Computed values

Compound	Space group	Case	Method	Remark	Result
iridium	Fm-3m	unsupported (111) film with a thickness of 1.11 nm, made, 5 atomic layers, with 7.8 O atoms/nm² adsorbed in an ordered layer on the top face, 300 K, current along [10-1]	r²SCAN	not checked against measurements; for the clean film: its moments are unsure	G_bal/G_bal,clean along the same crystal direction 0.827
a-InGaZnO4 (cooling rate 270 K/ps)	-	Zn atom (bonded to 4 O; 3.28 Å from the defect) at an O vacancy (charge +2; the missing O was bonded to 3 In and 1 Zn; nearest metals In at 1.8 Å, Zn at 2.2 Å, In at 2.4 Å, In at 2.6 Å and Zn at 3.3 Å)	LAK on r²SCAN geometries	such values missed their lab check; a learned potential made the glass; includes a lasting rearrangement of the glass	⁶⁷Zn NMR quadrupolar coupling parameter C_Q 16.5 MHz